{"compound": "Ru(0001)/double-layer graphene coincidence interface containing Zn", "system": "one solute atom per 0.82 nm², matched at 13:16 surface cells, rotated by 13.9°, graphene strained by -1% and -1%", "method": "r2SCAN+rVV10", "remark": "not checked against measurements; an idealized interface, with no sites tried inside the graphene", "free-surface segregation energy from a substitutional site in bulk Ru (negative if bound) (solute on the graphene fracture surface) [eV]": 0.96}
{"compound": "(101)-oriented alpha-cristobalite SiO2 with 4.9 Q3 Si-OH surface sites per nm²", "system": "band of the Si-O stretch of OH bonded to Si (mixed with the bend of OH bonded to Si; motion of the slab's own bonds; 9 modes per cell) at the reacting site before the step O-H* + Si(nPr)(OMe)3 → O-Si(nPr)(OMe)2* + MeOH, 1.6 nm² cell", "method": "GGA-PBEsol", "average length of the bonds undergoing the stretching vibration [Å]": 1.641}
{"compound": "β-ZrF4(100) with one added ZrF4 unit", "system": "ligand transfer F* + SOCl2 → Cl* + SOFCl, which hands Cl to the added Zr atom (originally bonded to 6 F), 1.54 nm² cell", "method": "r2SCAN+rVV10", "change in zero-point energy from the adsorbed state to the transition state [eV]": -0.04, "ZPVE correction to the saddle-point energy relative to isolated reactants [eV]": 0.01, "ΔZPE_ads (before reaction) [eV]": 0.05, "ΔZPE of reaction (separated reactants → separated products) [eV]": 0.01}
{"compound": "interstitial H in non-crystalline In-Ti oxide of metal ratio In:Ti = 5:1", "system": "mean over sites, Fermi level at the conduction band minimum, against ½H2", "method": "DD-PBE0", "remark": "a learned potential made the glass; not checked against measurements; single trapped electrons weren't searched, and may be lower in hybrids; some of its traps are shallow in r2SCAN, and may ionise in a larger cell", "E_form, charge state -1 [eV]": 0.13}
{"compound": "amorphous In-Ga-Zn oxide (In:Ga:Zn = 10:1:1)", "system": "In atom (with a share of the trapped electrons; neighbours O at 2.12, 2.12 and 2.14 Å; nearest metal Ga at 2.69 Å; 2.64 Å from the defect) at interstitial H (charge -1; as a hydroxyl; nearest metals In at 2.6 Å, In at 2.6 Å, In at 2.8 Å, In at 2.9 Å and Zn at 2.9 Å)", "method": "LAK ΔSCF on r2SCAN geometries", "remark": "not checked against measurements; a learned potential made the glass; metals trap two of the electrons, and in HSE06 such forms are almost never as stable as charge +1; includes a lasting rearrangement of the glass; without the cell's charged background, about 0.2 eV higher per unit of positive charge", "ΔBE(In 3d) relative to the In mean in the defect-free film [eV]": -0.29}
{"compound": "Mn monomer on Ni(100)", "method": "r2SCAN+rVV10", "remark": "this method missed its lab check on metal adatoms", "E_ads (vs. isolated atom, negative = bound) [eV]": -3.809}
{"compound": "amorphous In-Ga-Zn-O (In:Ga:Zn = 2:3:1)", "system": "O atom (bonded to 1 In, 1 Ga and 2 Zn at 1.90 to 2.11 Å), defect-free, quenched sample 4", "method": "r2SCAN with semicore states", "remark": "such values missed their lab check; a learned potential made the glass", "oxygen-17 quadrupolar coupling C_Q [MHz]": -1.97}
{"compound": "amorphous In-Ga-Zn-O (In:Ga:Zn = 1:3:6)", "system": "Zn atom (bonded to 4 O; 2.37 Å from the defect) at interstitial H (charge +1; as a hydroxyl; nearest metals Zn at 2.4 Å, Zn at 2.4 Å, Zn at 2.5 Å, Ga at 2.6 Å and Zn at 2.6 Å)", "method": "r²SCAN", "remark": "such values missed their lab check; a learned potential made the glass", "⁶⁷Zn quadrupolar coupling constant C_Q [MHz]": 26.2, "EFG tensor asymmetry": 0.77}
{"compound": "the gas-phase protolysis NbClF4 + HCl → NbCl2F3 + HF", "method": "ωB97X-D3(BJ)", "length of the newly formed Nb–Cl bond in the first product [Å]": 2.25, "first-product Mayer bond order for the newly created Nb–Cl bond": 1.12, "Hirshfeld atomic charge of niobium in product 1 [e]": 0.96, "H-F distance (new bond, second product) [Å]": 0.93, "BO_Mayer(H–F) of the new bond in product 2": 0.97}
{"compound": "pristine (0001) facet of alpha-Al2O3", "system": "band of the antisymmetric Al-O stretch of O bonded to three Al and Hf (mixed with the symmetric Hf-O stretch of O bonded to three Al and Hf; Al-O stretch of O bonded to three Al and Hf; one mode per cell) at the reacting site after the step HfCl4 → HfCl3* + Cl*, 1.4 nm² cell", "method": "GGA-PBEsol", "remark": "not checked against measurements; other bonds also changed, which the equation doesn't show; the product may have lower forms; rough, from few k-points", "absolute IR intensity A per cell (E ∥ surface, both directions summed) [km/mol]": 100}
{"compound": "aqueous cleavage of the Sn-O bond of Sn(CH3)(OH)2-OSn(OH)2CH3 (a cluster model of a tin-oxo resist) by HF2⁻ with NH4⁺", "system": "3 further explicit waters, etchant at 1 mol/L, its parts already together, a path on which the metal first binds the new group", "method": "ωB97M-V/SMD//B3LYP-D4", "remark": "this method missed its lab check; includes the metal's uptake of water; the metal may hold too few waters; forms with a further bridge, which can be much lower, were left out", "third-intermediate free energy relative to infinitely separated reactants (non-water ligand added to the metal, bond still intact, T = 25 °C) [kJ/mol]": -73.3, "ΔG(TS4) vs. separated reactants (Sn–O cleavage, 25 °C) [kJ/mol]": -41.6, "Gibbs free energy change from the separated reactants to the product complex at 25 °C [kJ/mol]": -55.2}
{"compound": "MgZnO2 (Pmc21) with 12.5% of the Mg sites occupied by Si (2.6×10²¹ cm⁻³)", "system": "ordered alloy, periodic array of neutral dopants, at the undoped r2SCAN lattice, no spin-orbit coupling", "method": "HSE06 on r2SCAN geometries", "remark": "not checked against measurements", "number of conduction-band electrons per donor": 2, "calculated undoped host band gap [eV]": 3.845}
{"compound": "β-Si3N4(0001) with 6.0 NH2/nm² and 6.0 NH/nm²", "system": "band of the Si-N stretch of NH2 bonded to Si (mixed with the motion of the slab's own bonds; rock of NH2 bonded to Si; 7 modes per cell) at the reacting site after the step N-MoF5* + N2H4 → N-MoF4(NHNH2)* + HF (earlier: MoF6 binds at N-H and loses F as HF; one surface proton had also moved), 1.5 nm² cell", "method": "GGA-PBEsol", "remark": "not checked against measurements; the product may have lower forms; rough, from few k-points", "absolute IR intensity A per cell (E ∥ surface, both directions summed) [km/mol]": 730}
{"compound": "otherwise bare InP(110)", "system": "reaction CH3* + H* → CH4(g) (recombinative desorption) at two top atoms that face each other across a trough (In-CH3 and P-H), 1.47 nm² cell", "method": "rev-vdW-DF2//r2SCAN+rVV10", "remark": "not checked against measurements", "ΔE to the non-interacting products (reaction energy) [eV]": -0.51, "reaction energy to the adsorbed products, before desorption [eV]": -0.67, "desorption energy of the volatile product [eV]": 0.16}
{"compound": "reaction Co(tmeda)Cl2* → Co(CH3N(CH2)CH2CH2N(CH3)CH3)Cl2* + H* on Co/Si-terminated CoSi(100) precovered with 3.8 I per nm²", "system": "1.56 nm² cell, tmeda: tetramethylethylenediamine", "method": "rev-vdW-DF2", "remark": "this method missed its lab check on clean surfaces' barriers; the search may have missed a lower arrangement of the layer; any barrier to entering the layer is left out", "transition-state level on the energy profile, with the gas-phase reactant as zero [eV]": -1.21}
{"compound": "amorphous In-Ga-Zn-O (In:Ga:Zn = 2:1:1)", "system": "O atom (bonded to 3 In and 1 Ga; to 2 In and 1 Ga without the defect; 2.16 Å from the defect) at an O vacancy (charge +2; the missing O was bonded to 1 In and 2 Ga; nearest metals Ga at 1.7 Å, Ga at 2.2 Å, In at 2.3 Å, Zn at 3.1 Å and In at 3.3 Å)", "method": "HSE06 on r2SCAN geometries", "remark": "such values missed their lab check; a learned potential made the glass; includes a lasting rearrangement of the glass", "oxygen-17 quadrupolar coupling C_Q [MHz]": -1.42}